Calculated properties

r²SCAN predicts that a single Br atom inserted into amorphous WSi<sub>2</sub> (in one cell, at the most stable site, with nearby atoms W 2.55, W 2.59, Si 2.86, W 2.96 Å away) (remark: a most stable site has a host atom moved to another place, and a lower one may have been missed; a learned potential made the glass) has a QTAIM charge on Br of -0.52 e, an approximate V̄_Br per atom of 18.3 Å3 and a displacement of the most displaced host atom (Si) of 3.26 Å.
r2SCAN on r2SCAN+rVV10 geometries gives a Br atom (bonded to Hf; one of 4 alike) of intact adsorbed HfBr4 on amorphous Si2N2O with 1.7 NH2, 3.4 OH and 3.4 NH per nm² (coverage 0.85 per nm²) (remark: one small patch, and a learned potential made the glass; the surface is metastable, as it has a lower form) an initial-state Bader charge of Br (no core hole) of -0.58 e, a Bader charge on core-ionised Br, counting the hole's positive charge of 0.12 e, a screening electrons gained by the adsorbate with the core hole (Bader count, which overstates charge transfer) of 0.13 and a difference between the highest and lowest initial-state Br 3d5/2 shifts of like atoms of 0.24 eV.